- La-Ag-Zn compound La2Ag2Zn15 (No. 166): r²SCAN states at the Fermi level per eV per atom of its element (La 5d) 1.08, states at the Fermi level per eV per atom of its element (La 4f) 0.11, states at the Fermi level per eV per atom of its element (Ag 4d) 0.038, states at the Fermi level per eV per atom of its element (Zn 3d) 0.008
- InGaBi (P21/m): r2SCAN+rVV10 states at the Fermi level per eV per atom of its element (In 5s) 0.097, states at the Fermi level per eV per atom of its element (In 5p) 0.30, states at the Fermi level per eV per atom of its element (Ga 4s) 0.087, states at the Fermi level per eV per atom of its element (Ga 4p) 0.31, states at the Fermi level per eV per atom of its element (Bi 6s) 0.041, states at the Fermi level per eV per atom of its element (Bi 6p) 0.39